[r²SCAN+SOC] LuCuSi (P6_3/mmc): computed band gap = 0.00 eV
[DFT-LDA] Zr2Ni7 (001) surface (C2/m), 6.0 Å slab: computed band gap = 0.00 eV
[HISS] CsRbAuP (010) surface (Ama2), 19.0 Å slab (remark: doubtful: the gap is so narrow that the bands may be crossed or inverted): computed band gap = 0.06 eV
[HSE06 hybrid DFT] HfPdNiAl (11-20) surface (P6_3mc), 10.4 Å slab: computed band gap = 0.00 eV